Computed values

Within HSE06, As2Se3 (Pnma) is found to have an E_form of -0.1 eV atom⁻¹. Experimentally, As2Se3 (phase not stated) has a formation enthalpy of -103 kJ/mol (single crystal, 298.15 K, uncertainty 21 kJ/mol, direct synthesis calorimetry).
Within PBEsol, the (110) facet of cubic Rb2PtH6 (Fm-3m, No. 225) (thickness t = 11.9 Å) is found to have an electron affinity of 1.6 eV.
The (110) facet of cubic VMnFeAl (F-43m, No. 216) (thickness t = 6.0 Å) was studied in PET-OMat-S (machine-learned potential), where its specific surface energy equals 2.4 J/m^2.
monoclinic LaBiO2Se (P21/m, No. 11) was studied in SevenNet-l3i5 (machine-learned potential), where its average volume per atom equals 21 A^3/atom.
The (001) facet of monoclinic CuZrF6 (C2/m, No. 12) (thickness t = 12.4 Å) was studied in PBEsol, where its specific surface energy equals 0.2 J/m^2.
orthorhombic TiMoAl4 (Imma, No. 74) was studied in MACE-MPA-0 (machine-learned potential) (remark: without LO-TO splitting), where its top zone-centre optical mode equals 361 1/cm.
The (11-20) facet of trigonal BaBePH (P3m1, No. 156) (thickness t = 13.9 Å) was studied in PET-MAD-S 1.6 (machine-learned potential), where its specific surface energy equals 0.6 J/m^2.
Within HISS, the (010) surface of Sc2RuGeSi (C2/m) (6.1 Å film) (remark: doubtful: it includes the strain energy of another functional's geometry) is found to have a specific surface energy of 2.2 J/m^2.
A neutral Sc monovacancy in rhombohedral CaScS2 (R-3m, No. 166) (28-atom supercell, referenced to the pure elements) was studied in PBEsol, where its energy of formation equals 2.1 eV.
Within HSE06, orthorhombic KO (Cmce, No. 64) is found to have a calculated E_g (direct) of 4.080 eV.
A neutral Si-on-Co antisite defect in tetragonal Co4NiSi5 (P4/m, No. 83) (periodic cell with 30 atoms) was studied in r2SCAN, where its largest displacement magnitude among host-lattice atoms equals 0.374 angstrom.
Within LDA, the (110) surface of LiCaCoH6 (F-43m) (7.1 Å film) is found to have a calculated E_g of 1.7 eV.